DFT results

FeNi3(110)/MgO(100) interface
functional: r2SCAN+rVV10
shortest interatomic distance across the interface: 2.15 Å
interfacial dipole: 1.54 eV

TaN(11-20) (P-6m2)/SrZnO2(001) interface
functional: r2SCAN+rVV10
shortest interatomic distance across the interface: 1.89 Å
interfacial dipole: 1.44 eV

ScSb(100)/MnS(100) interface
functional: r2SCAN+rVV10
shortest interatomic distance across the interface: 2.73 Å
interfacial dipole: 0.30 eV

Fm-3m Ir(111) on P-3m1 SrZn2As2(0001)
functional: r2SCAN+rVV10
shortest interatomic distance across the interface: 2.46 Å
interfacial dipole: 1.55 eV

IrO2(100)/SiC(110) (F-43m) interface
functional: r2SCAN+rVV10
shortest interatomic distance across the interface: 1.67 Å
interfacial dipole: 0.29 eV

I4/mcm TiSb2(101) on P-4m2 HgCdTe2(100) [zincblende (110)]
functional: r2SCAN+rVV10
shortest interatomic distance across the interface: 2.75 Å
interfacial dipole: -0.22 eV

Ni2In3(01-11)/TmNiSb(110) interface
functional: r2SCAN+rVV10
shortest interatomic distance across the interface: 2.61 Å
interfacial dipole: 0.63 eV

Ti2N(110)/ZnTe(110) interface
functional: r2SCAN+rVV10
shortest interatomic distance across the interface: 2.59 Å
interfacial dipole: -0.81 eV

CaZrO3(100)/BiFeO3(11-20) interface
functional: r2SCAN+rVV10
shortest interatomic distance across the interface: 2.00 Å

Ti3Al(10-10)/InAs(110) interface
functional: r2SCAN+rVV10
shortest interatomic distance across the interface: 2.42 Å
interfacial dipole: -0.27 eV

Ti3AlN(110)/perovskite CaSnO3(001) interface
functional: r2SCAN+rVV10
shortest interatomic distance across the interface: 1.88 Å
interfacial dipole: 0.66 eV

TaC(100)/Si2CN4(100) interface
functional: r2SCAN+rVV10
shortest interatomic distance across the interface: 1.88 Å
interfacial dipole: -1.00 eV

C2/m CuAl(001) on F-43m CdS(110)
functional: r2SCAN+rVV10
shortest interatomic distance across the interface: 2.28 Å
interfacial dipole: -0.19 eV

Fm-3m Ba2MgWO6(110) on Ia-3d Y3Al5O12(110)
functional: r2SCAN+rVV10
shortest interatomic distance across the interface: 1.79 Å

YCu5(10-10)/orthorhombic BaTiO3(100) interface
functional: r2SCAN+rVV10
shortest interatomic distance across the interface: 1.96 Å
interfacial dipole: -0.80 eV

Nb2Se(001)/Bi12SiO20(110) interface
functional: r2SCAN+rVV10
shortest interatomic distance across the interface: 2.08 Å
interfacial dipole: 0.68 eV